DFT results

Crystal & Space group & Case & Functional & Remark & Result \\
\hline
AuCu3 & Pmmm & neutral Cu vacancy (next to 2 Au and 10 Cu), 32-atom cell, Au-rich & GGA-PBEsol & - & E$_{form}$ 1.16 eV \\
In5P4As & R-3m & (11-20) surface, 7.7 Å film & GGA-PBEsol & - & specific surface energy 0.68 J m-2 \\
Ta$_{2}$Re$_{2}$W$_{3}$ & Cm & - & r²SCAN & - & volumetric mass density 18.98 g/cm³; mean nearest-neighbour distance 2.736 Å; a-axis length 9.559 Å; unit cell dimension b 4.481 Å; cell parameter along the c axis 5.280 Å; β (conventional cell) 95.84 ° \\
MgZnGe4O10 & C2 & - & BLYP+D3(BJ) & doubtful: it includes the strain energy of another functional's geometry & energy relative to the composition-weighted average of MgGe$_{2}$O$_{5}$ and ZnGe$_{2}$O$_{5}$ in their C2/c forms 0.156 meV/atom \\
ordered In$_{0.75}$Al$_{0.25}$As$_{0.5}$Sb$_{0.5}$ & P3m1 & (11$\bar{2}$0) slab, 10.9 Å thin film & LDA & - & calculated smallest valence-to-conduction band gap at the same k-point 0.651 eV \\
ordered Sr$_{0.5}$Ca$_{0.5}$AgAs & P$\bar{3}$m1 & (11$\bar{2}$0) slab, 4.5 Å thin film & r²SCAN+rVV10 & - & calculated smallest valence-to-conduction band gap at the same k-point 0.435 eV \\
RhTeBr & P21/m & - & rVV10 & without LO-TO splitting & highest optical phonon frequency at Γ 214 1/cm \\
ordered In$_{0.25}$Al$_{0.75}$P & P$\bar{4}$m2 & neutral In antisite on the Al site (In$_{Al}$) (site 2 of 4), 32-atom host supercell & r²SCAN & - & calculated maximum gap around the Fermi energy 1.621 eV; calculated electronic gap between occupied and empty levels 1.621 eV \\
InGa$_{6}$As$_{5}$Sb$_{2}$ & Imm2 & neutral Ga monovacancy (V$_{Ga}$) (site 5 of 6), 28-site supercell, all Δμ = 0 relative to the elemental phases & LDA & doubtful: it includes the strain energy of another functional's geometry & E$_{form}$ 1.95 eV \\
niobium(III) oxide & C2/c & - & TASK & - & N(E) within ~0.4 eV of E$_{F}$ 0.224 states/eV per atom \\
ordered Cs$_{0.2}$Rb$_{0.8}$Br & I4/mmm & (100) slab, 9.8 Å thin film & r²SCAN & - & electron affinity 1.20 eV \\
IrNi$_{6}$Cu$_{3}$Ag$_{2}$ & Immm & - & PET-OMat-S (machine-learned potential) & - & ΔH$_{f}$ 0.18 eV atom⁻¹ \\
chalcopyrite CuGaTe2 & I-42d & - & r²SCAN & - & median optical transition energy 3.489 eV \\
CoPtCu$_{2}$ & P4mm & (110) slab, 3.8 Å thin film & HISS & - & N(E) within ~0.2 eV of E$_{F}$ 0.308 states/eV per atom; highest spin magnetic moment among all atomic sites 2.499 μB \\
tetragonal SrTiO3 & I4/mcm & W substituting for Ti, 1 in 8 & PBEsol+DMFT & - & max. long-lived d moment (PM state) 0.063 μB; maximum equal-time d-shell moment 1.182 μB \\
BaYAgTe$_{3}$ & Cmcm & - & SCAN & - & calculated electronic band gap 1.06 eV \\